Simulation summary

Calculations on MoOCl4(ads) → MoOCl3(ads) + Cl(ads) on Mo(321) at a CO precoverage of 7.2 nm⁻² (lateral cell area: 1.11 nm²) with harmonic transition-state theory on rev-vdW-DF2 (remark: this method missed its lab check on clean surfaces' barriers; the layer rearranges into a higher form than its reference, and a lower one may exist; it may split as it lands; may be too fast, as any rise to the separated fragments isn't counted) yield a log10 of the forward rate constant in s⁻¹ (200 °C) of 9.3, a log10 of the forward rate constant in s⁻¹ (300 °C) of 9.9 and a log10 of the forward rate constant in s⁻¹ (400 °C) of 10.4.

With harmonic transition-state theory on RPBE//rev-vdW-DF2, we obtain for RhCl(PF3)2(ads) → Rh(PF3)2(ads) + Cl(ads) on Rh(211) at a CH3 precoverage of 7.9 nm⁻² (lateral cell area: 1.78 nm²) (remark: the layer rearranges into a higher form than its reference, and a lower one may exist; a pose with a barely broken bond is lower; an adsorbed state may be short-lived; the barrier may be too high, as the path starts above the reactants' lowest state; the saddle has no imaginary mode on a rigid slab; the search may have missed a lower arrangement of the layer; may be too fast, as any rise to the separated fragments isn't counted; the reactant is unbound in this method, so this means little) a log10 of the forward rate constant in s⁻¹ (200 °C) of 6.5, a log10 of the forward rate constant in s⁻¹ (300 °C) of 7.5 and a log10 of the forward rate constant in s⁻¹ (400 °C) of 8.3.